DFT results

Calculations on RhCo$_{2}$Pt$_{2}$Al$_{5}$ in P4/mmm with HISS (remark: doubtful) yield an elastic stiffness c44 of 110.9 GPa, a Poisson's ratio (Hill) of 0.292, a speed of sound (longitudinal, polycrystalline) of 5.479 km/s, a polycrystalline transverse sound velocity of 2.970 km/s and a Θ$_{D}$ (elastic) of 417.9 K. With PET-OMat-S (machine-learned potential), we obtain for CoNi$_{2}$Cd in P4/mmm an elastic stiffness c44 of 77.73 GPa, a Poisson's ratio (Hill) of 0.332, a speed of sound (longitudinal, polycrystalline) of 4.836 km/s, a polycrystalline transverse sound velocity of 2.424 km/s and a Θ$_{D}$ (elastic) of 343.8 K. Calculations on Cs2LiMnH6 in P-3m1 with LDA yield an elastic stiffness c44 of 7.52 GPa, a maximum atom-resolved spin moment of 1.655 μ_B, a Poisson's ratio (Hill) of 0.267, a speed of sound (longitudinal, polycrystalline) of 3.137 km/s, a polycrystalline transverse sound velocity of 1.768 km/s and a Θ$_{D}$ (elastic) of 238.4 K. Calculations on Ca$_{4}$ZnPb$_{2}$ in R$\bar{3}$m with PBEsol yield an elastic stiffness c44 of 22.52 GPa, a Poisson's ratio (Hill) of 0.214, a speed of sound (longitudinal, polycrystalline) of 3.606 km/s, a polycrystalline transverse sound velocity of 2.175 km/s and a Θ$_{D}$ (elastic) of 229.4 K.